Computed values

Task: estimate the transition-state theory on rev-vdW-DF2//r2SCAN+rVV10 result for methoxo(methyl)bis(methylcyclopentadienyl)hafnium adsorbed on a-SiO2 with a surface OH coverage of 4.1 per nm² (1.45 nm² cell) (remark: not checked against measurements; one patch of a glass that a learned potential made; the reference surface relaxed to a lower form; the slab has a lower form).
Answer: Arrhenius parameter E_a of molecular desorption at 250 °C 1.36 eV, log10 of the rate coefficient for molecular desorption in s⁻¹ at 150 °C 3.8, log10 of the rate coefficient for molecular desorption in s⁻¹ at 250 °C 6.9, log10 of the rate coefficient for molecular desorption in s⁻¹ at 350 °C 9.0 and log10 of the rate coefficient for molecular desorption in s⁻¹ at 450 °C 10.5

Task: estimate the transition-state theory on optB88-vdW//r2SCAN+rVV10 result for H2O adsorbed on a full inhibitor layer of aniline (bound by aniline → C6H6N* + ½ H2; 2.0 per nm²) on clean (110) facet of W (1.48 nm² cell) (remark: r2SCAN+rVV10 missed its lab check on layers' densities and losses; includes a rearrangement of the surface).
Answer: Arrhenius parameter E_a of molecular desorption at 250 °C 0.67 eV, log10 of the rate coefficient for molecular desorption in s⁻¹ at 150 °C 8.0, log10 of the rate coefficient for molecular desorption in s⁻¹ at 250 °C 9.5, log10 of the rate coefficient for molecular desorption in s⁻¹ at 350 °C 10.5 and log10 of the rate coefficient for molecular desorption in s⁻¹ at 450 °C 11.2